Computed values

CaCu2SiS4 (I-42m) by r²SCAN => no 2.510, refractive index nc (E ∥ c) 2.415
chalcopyrite BeGeN2 by r²SCAN => no 2.213, refractive index nc (E ∥ c) 2.232